{"formula": "MoHf2Si2", "sg": "C2/m", "xc": "PET-OMat-S (machine-learned potential)", "lowest optical phonon frequency at Γ (imaginary shown as negative) [cm⁻¹]": 65.70}
{"formula": "SbB4N5", "sg": "I-4", "xc": "r2SCAN", "lowest optical phonon frequency at Γ (imaginary shown as negative) [cm⁻¹]": -50.95}
{"formula": "Pd3Si4", "sg": "C2/m", "xc": "SevenNet-0 (machine-learned potential)", "lowest optical phonon frequency at Γ (imaginary shown as negative) [cm⁻¹]": 62.24}
{"formula": "MoMg2O5", "sg": "Cmcm", "xc": "PET-OMat-S (machine-learned potential)", "lowest optical phonon frequency at Γ (imaginary shown as negative) [cm⁻¹]": -119.7}